Calculated properties

the gas-phase ligand exchange TiI4 + SiH2Cl2 → TiClI3 + SiH2ClI was studied in PBE0-D3(BJ)//ωB97X-D3(BJ) (remark: not checked against measurements), where its activation enthalpy at 298 K (from separated reactants, singlet path) equals 88.4 kJ/mol.